Formula & Space group & System & Functional & Remark & Result \\
\hline
CdTe & No. 216 & Sb_Te at the perfect screw dislocation, Burgers vector 1/2⟨110⟩, line along ⟨110⟩, core structure: shuffle set, in the middle of a six-membered ring, one defect per 18.5 Å of line & dielectric-dependent r2SCAN hybrid on r2SCAN geometries & the same calculation in r2SCAN missed its lab check in Si; the core shifts or is rebuilt, so it depends on the defects' spacing & E$_b$ to the dislocation (E$_b$ > 0 attractive), E$_F$ at midgap, q$_{core}$ = +1, q$_{bulk}$ = -1 0.38 eV \\
W & Im-3m & Y on W's site at the 1/2⟨111⟩ edge dislocation, Burgers vector 1/2⟨111⟩, line along ⟨112⟩, glide plane (110), one defect per 7.7 Å of line & RPBE on PBEsol geometries & the same calculation in r2SCAN missed its lab check & segregation energy to the dislocation, sign chosen so that positive means attraction 2.21 eV \\
Rh & No. 225 & substitutional Mo (Rh site) at the 1/2⟨110⟩ dislocation of edge character, b = 1/2⟨110⟩, line direction ⟨112⟩, slip plane (111), defect spacing of 9.3 Å along the line & r2SCAN on PBEsol geometries & this method missed its lab check in other metals & segregation energy to the dislocation, sign chosen so that positive means attraction 0.27 eV \\
GaN & No. 186 & Na substituting for Ga at a mixed (a+c) threading dislocation, b = (1/3)⟨11-23⟩, u = [0001], gliding on (1-100), lowest-energy core of those found, linear defect density 1/(10.4 Å) & r²SCAN & this method missed its lab check in Si; may not be converged with the cell's size & E$_b$ to the dislocation (E$_b$ > 0 attractive), E$_F$ at midgap, q$_{core}$ = 0, q$_{bulk}$ = -2 2.75 eV; defect–dislocation binding energy for q = +1, positive for attraction 4.49 eV; defect–dislocation binding energy for q = 0, positive for attraction 3.80 eV; defect–dislocation binding energy for q = -1, positive for attraction 3.02 eV; defect–dislocation binding energy for q = -2, positive for attraction 2.41 eV \\
Ir & No. 225 & substitutional Ar on the Ir site at the 1/2⟨110⟩ 60° dislocation, b = 1/2⟨110⟩, line direction ⟨110⟩, slip plane (111), defect spacing of 8.1 Å along the line & GGA-PBEsol & the same calculation in r2SCAN missed its lab check in other metals & segregation energy to the dislocation, sign chosen so that positive means attraction 2.04 eV \\
GaAs & No. 216 & Cu interstitial at the Ga-core 30° Shockley partial dislocation, Burgers vector 1/6⟨112⟩, line along ⟨110⟩, glide plane (111), core structure: glide set, with its core atoms paired along the line, one defect per 16.0 Å of line & r²SCAN & this method missed its lab check in Si; includes the potential of a charged line, which depends on the cell & defect–dislocation binding energy for q = +1, positive for attraction 0.65 eV \\
Ge & No. 227 & V_Ge at the Lomer dislocation core, Burgers vector 1/2⟨110⟩, line along ⟨110⟩, glide plane (001), core structure: 5/7 ring, one defect per 16.1 Å of line & HSE06 on r2SCAN geometries & the same calculation in r2SCAN missed its lab check in Si; an electronic state is unsure; the crystal between the cell's cores is strongly sheared & defect–dislocation interaction energy, attraction counted as positive, Fermi energy 0.05 eV above the valence band edge 1.49 eV; defect–dislocation interaction energy, attraction counted as positive, Fermi energy 0.14 eV above the valence band edge 1.49 eV \\
SiC & P63mc & N on C's site at the C core of the basal 90° Shockley partial, 4H polytype, Burgers vector 1/3⟨1-100⟩, line along ⟨11-20⟩, glide plane (0001), core structure: glide set, with the double-period reconstruction, one defect per 12.3 Å of line & HSE06 on r2SCAN geometries & the same calculation in r2SCAN missed its lab check in Si & defect–dislocation interaction energy, attraction counted as positive, Fermi energy 0.49 eV above the valence band edge 0.55 eV; defect–dislocation interaction energy, attraction counted as positive, Fermi energy 2.91 eV above the valence band edge 2.62 eV \\